Calculated properties

According to r2SCAN+rVV10, CdSnSbP (space group Cc, No. 9) has an electron DOS effective mass of 0.038 m₀, a N_c at 300 K of 1.9e+17 per cm³, an E_CB2 − E_CB1 of 0.94 eV, a m_h* of 0.25 m₀, a DOS effective mass m*_DOS (holes) of 0.32 m₀ and a N_V (300 K) of 4.6e+18 per cm³.

At the r2SCAN meta-GGA level, Zr2MoIr (space group Fm-3m) shows a real part of the dielectric constant at a wavelength of 633 nm of 3.0 and an Im(ε) at 633 nm of 25.